Within r2SCAN+rVV10, the etch step (*O)3Si(CH3) + HF(g) + HF(g) → (*O)2SiF(CH3) + *OH + HF(g) (HF breaking the Si-O back bond, with a second HF as the proton's relay) on amorphous SiO₂ surface bearing 4.1 Si-CH₃ groups per square nanometer (Si site with initial Si-O bond lengths of 1.62, 1.64 and 1.67 Å and Si-C of 1.85 Å, cleavage of the 1.62 Å bond, 1.45 nm² surface cell) (remark: may include the release of crowding strain; one patch of a glass that a learned potential made; one site of one small amorphous model) is found to have a newly formed Si–F bond distance in the product state of 1.59 Å and a newly formed O–H bond distance in the product state of 0.96 Å.

The etch step (*Ge)(*GeH)(*Si)Si(OH) + HF(g) → (*Ge)(*Si)SiF(OH) + *GeH2 (HF breaking the Si-Ge dimer bond) on Si₀.₅Ge₀.₅(100) with coadsorbed OH (on every dimer Si) and H (on every dimer Ge) in an alternating-side pattern along the row (1.22 nm² surface cell, reaction at Si breaking its 2.46 Å bond, initial-state bond distances 1.66 Å (O), 2.36 Å (Si), 2.40 Å (Ge) and 2.46 Å (Ge)) was studied in r2SCAN+rVV10 (remark: one random arrangement of the alloy), where its newly formed Si–F bond distance in the product state equals 1.61 Å and its newly formed Ge–H bond distance in the product state equals 1.53 Å.

The etch step (*N)2(*NH)Si(OH) + HF(g) → (*N)2SiF(OH)···*NH2 (HF adding across the Si-N back bond (to *NH)) on β-Si₃N₄(0001) (NH₂: 6.0 nm⁻², NH: 6.0 nm⁻²) (periodic slab with a lateral area of 1.50 nm²) was studied in r2SCAN+rVV10, where its newly formed Si–F bond distance in the product state equals 1.77 Å and its newly formed N–H bond distance in the product state equals 1.04 Å.

Within r2SCAN+rVV10, the etch step (*Si)2(*SiH)Si(OH) + HF(g) + HF(g) → (*Si)2SiF(OH) + *SiH2 + HF(g) (HF breaking the Si-Si dimer bond, with a second HF as the proton's relay) on half-OH, half-H terminated Si(100)-(2×1) surface (one of each per dimer, every OH on the same side of the row) (lateral cell area of 1.18 nm²) is found to have a d(Si–F) of the new bond in the product of 1.61 Å and a d(Si–H) of the new bond in the product of 1.48 Å.